DFT results

We ran LDA on Ta$_2$O$_5$ (tantalum(V) oxide) (Pbam) and found that its lattice constant a is 5.639 Å, its lattice constant b is 11.71 Å and its lattice constant c is 3.533 Å.

When the (110) surface of orthorhombic tridymite (silicon(IV) oxide) (C222$_1$) (film thickness 13.2 Å) is calculated with PET-OMat-S (machine-learned potential), the surface energy is 1.76 J/m2. As measured, SiO2 (amorphous) has a mean surface energy of 0.259 J/m² (296 K, surface enthalpy, dried precipitated silica gel, heat of solution calorimetry).

When the (001) surface of osbornite (titanium(III) nitride) (film thickness 18.9 Å) is calculated with GGA-PBE, the density of states within about 0.2 eV of the Fermi level is 0.391 states/eV per atom.

We ran GGA-PBEsol on a neutral vacancy on the Al sublattice in fluorite-type platinum dialuminide (Fm$\bar{3}$m) (Al-rich limit, 24-atom supercell) (remark: doubtful) and found that its formation energy is 2.59 eV.

We ran GGA-PBEsol on the alpha-elemental tin(111) surface (Fd$\bar{3}$m) (film thickness: 7.6 Å, termination: H) and found that its theoretical band gap is 0.28 eV. In experiments on bulk Sn (α, Fd-3m), the band gap is 0.0 eV (0 K).

We ran GGA-PBE on Al$_2$CS (R3m) and found that its density of states within about 0.2 eV of the Fermi level is 0.137 states/eV per atom.

We ran r²SCAN on a thin (11$\bar{2}$0)-oriented layer of TaN (tantalum(III) nitride) (~10 Å thick) and found that its work function is 4.59 eV.

We ran GGA-PBE on the HfZrN$_2$(10$\bar{1}$0) surface (R$\bar{3}$m) (film thickness 4.6 Å) and found that its density of states within about 0.2 eV of the Fermi level is 0.376 states/eV per atom.